Compound	Symmetry	Theory	Density [g/cm³]	Energy above competing phases [meV/atom]	Cohesive energy [eV/atom]	States at Fermi level [per eV per atom]
Y3Ta5C7	R3m	DFT (PBE)	10.41	45	7.71	0.31